Simulation summary

Compound, Space group, Case, Theory, E_form [eV]
Cd2TiO4, #55, "neutral cadmium vacancy, Cd-rich", r²SCAN, 4.58
Y2AlVO6, #14, "neutral oxygen vacancy, O-rich", r²SCAN, 6.15
Cd2OS, #122, "neutral cadmium vacancy, Cd-rich", r²SCAN, 3.87
La2IrO6, #19, "neutral oxygen vacancy, O-rich", r²SCAN, 1.88
In2TeSe4, I4/m, "neutral In vacancy, In-rich", r2SCAN+rVV10, 3.82
Fe2IrSi, #216, "neutral iron vacancy, Fe-rich", r²SCAN, 0.35
MgTiN2, #155, "neutral nitrogen vacancy, N-rich", r²SCAN, 2.76
ScIrO4, #13, "neutral oxygen vacancy, O-rich", r²SCAN, 3.04
YHfZr2N4, #65, "neutral nitrogen vacancy, N-rich", r²SCAN, 3.81
AgHg2AlTe4, #121, "neutral mercury vacancy, Hg-rich", r2SCAN+rVV10, 1.30
LaPd2Ge2, #139, "neutral palladium vacancy, Pd-rich", r²SCAN, 1.45
BaY2Te4, #62, "neutral tellurium vacancy, Te-rich", r2SCAN+rVV10, 3.95
Ti4SnN3, P63/mmc, "neutral N vacancy, N-rich", r²SCAN, 3.16
SiAsS, #2, "neutral sulfur vacancy, S-rich", r²SCAN, 2.32
Ca5Al2Si2N8, Pbcn, "neutral N vacancy, N-rich", r²SCAN, 4.45
Bi3O3S, #148, "neutral oxygen vacancy, O-rich", r²SCAN, 2.42
Tl3SbS3, #160, "neutral sulfur vacancy, S-rich", r²SCAN, 1.84
Ti2ZnN MAX phase, -, "neutral nitrogen vacancy, N-rich", LDA, 5.55
NaAgO, #139, "neutral oxygen vacancy, O-rich", HSE06, 2.70
CaRhBi2, P4/nmm, "neutral Bi vacancy, Bi-rich", r2SCAN+rVV10, 0.81
gamma-lithium beryllium silicate, -, "neutral beryllium vacancy, Be-rich", r²SCAN, 10.09
SbAs3Te6, #11, "neutral tellurium vacancy, Te-rich", r2SCAN+rVV10, 1.06
CsYZnTe3, #63, "neutral zinc vacancy, Zn-rich", r2SCAN+rVV10, 2.63
ordered Sr0.25Ca0.75O, #221, "neutral oxygen vacancy, O-rich", r²SCAN, 7.02
HoPt2Si2, P4/nmm, "neutral Si vacancy, Si-rich", r²SCAN, 1.19
bismuth magnesium titanate (Bi2MgTiO6), #146, "neutral bismuth vacancy, Bi-rich", r²SCAN, 5.66
Zn2PN3, Cmc21, "neutral Zn vacancy, Zn-rich", r2SCAN+rVV10, 4.74
Sr2Zn2As3, #12, "neutral zinc vacancy, Zn-rich", r²SCAN, 1.00
MgCd2ZnSe4, #121, "neutral cadmium vacancy, Cd-rich", r2SCAN+rVV10, 3.93
Hf2InN, #194, "neutral nitrogen vacancy, N-rich", LDA, 5.07
FeAl5, I4/mcm, "neutral Fe vacancy, Fe-rich", r²SCAN, 1.82